Compound & Symmetry & Method & Result \\
\hline
BiCuS2 & R-3m & r2SCAN shifted to the HSE06 gap + spin-orbit coupling & calculated onset energy in excess of the band gap E$_{g}$ 0.83 eV; photon energy hν at the 10 per micron onset of direct absorption 2.34 eV; α$_{direct}$ at λ = 589 nm 4.4 per μm; ideal PCE at 0.5 μm absorber thickness (direct transitions only) 11.6 % \\
Mg3RuO6 & R-3 & r2SCAN meta-GGA & d ln μ/d ln V of the magnetic moment μ 0.06; bulk modulus (K) 144 GPa \\
La$_{2}$Ir$_{4}$BiSb$_{3}$ & P$\bar{4}$m2 & r2SCAN meta-GGA & mean Bader atomic volume of lanthanum 22.3 Å³; mean Bader atomic volume of iridium 23.9 Å³; mean Bader atomic volume of bismuth 21.5 Å³; mean Bader atomic volume of antimony 20.7 Å³ \\
K2NaCu2Cl6 & C2/m & r2SCAN+rVV10 & E$_{form}$ -1.52 eV atom⁻¹ \\